Simulation summary

formula	space group	functional	elastic modulus c<sub>11</sub> [GPa]	elastic modulus c<sub>12</sub> [GPa]	elastic modulus c<sub>13</sub> [GPa]	elastic modulus c<sub>33</sub> [GPa]	elastic modulus c<sub>44</sub> [GPa]
Co<sub>5</sub>Zn	P-62m	r²SCAN	315	169	109	380	80.1